* Ti3NbC3 (No. 63): MACE-MPA-0 (machine-learned potential) lowest optical phonon at the zone centre (negative if imaginary) 149.4 cm⁻¹
* Ag2HgSiS2Se2 (No. 5): PET-MAD-S 1.6 (machine-learned potential) lowest optical phonon at the zone centre (negative if imaginary) 21.86 cm⁻¹
* V3In (No. 194): LDA lowest optical phonon at the zone centre (negative if imaginary) -109.4 cm⁻¹
* InScAl2N4 (No. 119): MACE-MPA-0 (machine-learned potential) lowest optical phonon at the zone centre (negative if imaginary) -182.4 cm⁻¹
* Mg2Cd6S7Se (No. 156): SevenNet-0 (machine-learned potential) lowest optical phonon at the zone centre (negative if imaginary) 18.83 cm⁻¹
* Sn3Zn2CdS3Se3 (Cm): MACE-MPA-0 (machine-learned potential) lowest optical phonon at the zone centre (negative if imaginary) 11.10 cm⁻¹
* Co3Ni7 (C2/m): PET-OMat-S (machine-learned potential) lowest optical phonon at the zone centre (negative if imaginary) 131.5 cm⁻¹
* Cd3HgS2Te2 (No. 160): PBEsol lowest optical phonon at the zone centre (negative if imaginary) 18.32 cm⁻¹
* TiMoMn4 (F-43m): MACE-MPA-0 (machine-learned potential) lowest optical phonon at the zone centre (negative if imaginary) 76.35 cm⁻¹
* Fe4IrNiGe2 (P-4m2): MACE-MPA-0 (machine-learned potential) (remark: doubtful: it relaxed to a cell whose proportions differ from the given one's by over 8%) lowest optical phonon at the zone centre (negative if imaginary) 66.03 cm⁻¹
* CaIr2Ga2 (No. 127): PET-MAD-S 1.6 (machine-learned potential) lowest optical phonon at the zone centre (negative if imaginary) 15.31 cm⁻¹
* Zn6N (No. 162): MACE-MPA-0 (machine-learned potential) lowest optical phonon at the zone centre (negative if imaginary) 46.72 cm⁻¹
* Ag3NbS3Te (No. 160): PET-MAD-S 1.6 (machine-learned potential) lowest optical phonon at the zone centre (negative if imaginary) 32.22 cm⁻¹
* C5H5NO3S (No. 14), at 6 GPa: r²SCAN+D3(BJ) lowest optical phonon at the zone centre (negative if imaginary) 38.63 cm⁻¹
* HfV3C3Si (No. 160): MACE-MPA-0 (machine-learned potential) lowest optical phonon at the zone centre (negative if imaginary) 100.1 cm⁻¹
* YPo (No. 194): HSE06 lowest optical phonon at the zone centre (negative if imaginary) 78.68 cm⁻¹